Simulation summary

According to PBEsol+SOC, Ni3Fe (P4/mmm) has a density of states within about 0.2 eV of the Fermi level of 1.202 states/eV per atom, a largest spin moment on one atom of 2.559 μB and a largest orbital moment on one atom, in size of 0.055 μB. Measurements on Ni3Fe (Cu3Au type (L1_2), Pm-3m) find an ordered moment of 2.97 μB (for Fe, 298 K, neutron diffraction and magnetization).

At the r²SCAN level, Ge substituting for B in SrB2PtO6 (R-3) (12.5% Ge) shows a lattice constant a of 4.918 Å, a lattice constant c of 16.95 Å, a mean distance from the doped site to its 3 nearest neighbours of 1.780 Å and a change in volume per atom of 2.644 %.

According to r²SCAN+rVV10, V$_{4}$Cr(10$\bar{1}$1) surface (#166) (6.9 Å film) has a computed band gap of 0.00 eV.

According to MACE-MPA-0 (machine-learned potential), a Pt atom occupying a Rh lattice site in RhPd$_{7}$ (#225) (1 in 4) has a substitution energy of -0.38 eV.

According to HISS, the (010) surface of HfSnO4 (P2/c) (11.5 Å film) has a computed band gap of 5.47 eV.

At the AM05 level, the (110) surface of Ba2Pt3 (Cmce) (9.7 Å film) shows a work function of 2.01 eV.

At the MS1 level, the (001) surface of Rb (I4/mmm) (5.3 Å film) (remark: doubtful) shows a density of states within about 0.2 eV of the Fermi level of 1.230 states/eV per atom.

At the LDA level, NbIr$_{8}$(110) surface (#139) (5.8 Å film) shows a work function of 5.13 eV.

According to HSE06, the (100) face of potassium cuprate(III) (KCuO$_{2}$) (#63) (4.5 Å film) has an ionization energy of 4.55 eV.

At the rev-vdW-DF2 level, the (100) surface of SrAuP (I41md) (8.5 Å film) (remark: doubtful) shows a work function of 3.35 eV.

At the GGA-PBEsol level, Fe$_{2}$Ir(001) surface (#63) (4.0 Å film) (remark: not the ground state; doubtful) shows a density of states within about 0.2 eV of the Fermi level of 1.552 states/eV per atom and a largest spin moment on one atom of 2.687 μB.

At the HSE06 level, a (10$\bar{1}$0) surface slab of Sr$_{2}$LaAg$_{6}$ (about 14 Å thick ({11-20} on the underlying hexagonal axes), with Au for the outermost Ag) (remark: doubtful) shows a density of states within about 0.2 eV of the Fermi level of 0.383 states/eV per atom.